First-principles data

Mo3Si (space group Pm-3n), Ga on Mo's site, rich limits set by the pure elements or spontaneous vacancies, ignoring other compounds by RPBE on r2SCAN geometries (remark: not checked against measurements) => solution energy (Mo-rich, Ga from bulk Ga) 1.73 eV, solution energy (Si-rich, Ga from bulk Ga) 1.33 eV